DFT results

Q: What does PBEsol give for Re2PtGa [Pmmm]?
A: The density of states within about 0.4 eV of the Fermi energy is 0.813 states/eV per atom.

Task: estimate the r2SCAN result for MoWO5 [Amm2].
Answer: density of states within about 0.4 eV of the Fermi energy 0.307 states/eV per atom

Task: estimate the PBEsol result for Hf3Co4Ni2Si6 [F222] ((001) in-plane biaxial strain of +1%, no out-of-plane cell relaxation).
Answer: density of states within about 0.4 eV of the Fermi energy 0.644 states/eV per atom, strain energy 3.812 meV/atom and average in-plane stress (σ_xx + σ_yy)/2 (tensile > 0) 4.614 GPa

Q: What does LAK give for Ta2MoCo9 [R3m] (ε_biax = +1.6% in the (0001) plane)?
A: The density of states within about 0.4 eV of the Fermi energy is 0.778 states/eV per atom.

Q: What does WC give for NdGa3 [Pm-3m]?
A: The density of states within about 0.4 eV of the Fermi energy is 1.463 states/eV per atom and the largest single-site spin moment (m_max) is 3.189 μ_B.

Task: estimate the revTPSS result for CoTe2 [Pa-3].
Answer: density of states within about 0.4 eV of the Fermi energy 0.668 states/eV per atom

Task: estimate the MS2 result for CoTi2O4 [Fd-3m].
Answer: density of states within about 0.4 eV of the Fermi energy 0.413 states/eV per atom, spin polarisation in the vicinity of the Fermi level -85.64 % and largest single-site spin moment (m_max) 2.453 μ_B

Q: What does r2SCAN give for SnCdO2 [Cm] (Cm order with 33% unlike pairs)?
A: The density of states within about 0.4 eV of the Fermi energy is 0.064 states/eV per atom.

Task: estimate the LDA result for CoNi3Si8 [Pm-3m] (remark: doubtful).
Answer: density of states within about 0.4 eV of the Fermi energy 0.172 states/eV per atom

Q: What does PBE give for FeNi2B3 [C2/m] (shear strain of +0.75% between the [100] and [010] directions)?
A: The density of states within about 0.4 eV of the Fermi energy is 0.450 states/eV per atom, the spin polarisation in the vicinity of the Fermi level is -16.92 %, the largest single-site spin moment (m_max) is 0.746 μ_B, the strain energy is 0.212 meV/atom and the shearing stress (τ) is 1.124 GPa.

Q: What does AM05 give for AgCu11Al4 [P-4m2] (ε_biax = +1.5% in the (001) plane)?
A: The density of states within about 0.4 eV of the Fermi energy is 0.316 states/eV per atom.

Task: estimate the r2SCAN result for CoPdSi4 [R-3m].
Answer: density of states within about 0.4 eV of the Fermi energy 0.213 states/eV per atom